RhAl in Pm-3m, P bound to the Rh vacancy, P coordination: 8 Al + 6 Rh by r2SCAN meta-GGA -> ħω_min of the three P normal modes (frozen host) 24 meV, second-lowest of the three local vibrational mode energies of P (host atoms fixed) 24 meV, highest P vibrational frequency ħω in the rigid-lattice approximation 24 meV